Simulation summary

orthorhombic Sc3CuZn2CdSi2 (Amm2) / SevenNet-l3i5 (machine-learned potential) / E_form -0.54 eV atom⁻¹
tetragonal Sc2MoSi2 (P4/mbm), tantalum substitutional on scandium, 1 out of 12 / GGA-PBEsol / substitutional energy 0.14 eV
tetragonal NiAu4Cu5 (101) (P4/mmm), 11.0 Å thick layer / GGA-PBEsol / surface energy σ 1.61 J m-2
orthorhombic Ca6Pd5Ag (Cmmm) / HSE06 hybrid DFT / computed energy band gap 0.00 eV
rhombohedral Pt2Cu4Al9 (R3), neutral vacant aluminum site (site 5 of 5), relative to the pure elements, supercell of 30 atoms / r2SCAN meta-GGA / defect formation enthalpy ΔH_f 1.35 eV
tetragonal Sc5PtNi4 (101) (P4/mmm), 9.3 Å thick layer / HSE06 hybrid DFT / electron work function 3.69 eV
hexagonal Ag2PdSn (11-20) (P-6m2), 6.0 Å thick layer / HSE06 hybrid DFT / computed energy band gap 0.00 eV
trigonal hafnium digermanide (HfGe2) (P3212), zirconium substitutional on hafnium, 1 out of 9 / BEEF-vdW (remark: doubtful: it includes the strain energy of another functional's geometry) / substitutional energy -0.29 eV
rhombohedral RuPdSi4 (R-3m), neutral ruthenium antisite on the palladium site, relative to the pure elements, supercell of 24 atoms / GGA-PBEsol / defect formation enthalpy ΔH_f 0.21 eV
monoclinic caesium ozonide (CsO3) (P21/c), (001)-oriented surface, 7.7 Å thick layer / r2SCAN meta-GGA / ionisation energy 4.12 eV
triclinic MnBi2S4 (P-1), iron substitutional on manganese (site 2 of 2), 1 out of 4 / HSE06 hybrid DFT (remark: not the ground state) / substitutional energy 0.84 eV
monoclinic CdZn2Te3 (Cm), boron substitutional on zinc, 1 out of 10 / r2SCAN meta-GGA / cell length a 7.611 angstrom / b-axis lattice constant 13.23 angstrom / c 4.373 angstrom / average bond length at the dopant site (4 nearest neighbors) 2.396 angstrom / volume change per atom -1.803 %
Be2GeSiAsP3 (P1) / r2SCAN meta-GGA / polycrystalline shear wave velocity 4.557 km s⁻¹ / Debye temperature from elastic constants 575.4 K
rhombohedral Ti2SbTe2 (R-3m), 2D slab, thickness of 3 layers / HSE06+D3(BJ) / electron work function 4.71 eV
cubic Zn2VO4 (Fd-3m) / BEEF-vdW / largest on-site spin moment 0.988 μ_B
Hf5NbRu4 (P4/mmm) / GGA-PBEsol / cell volume per atom 17.1 Å^3/atom